Simulation summary

[r2SCAN meta-GGA] Ba3P2O8 (R-3m): rms displacement along one axis at 0 K (Ba) = 0.038 Å, rms displacement along one axis at 0 K (P) = 0.042 Å, rms displacement along one axis at 0 K (O) = 0.062 Å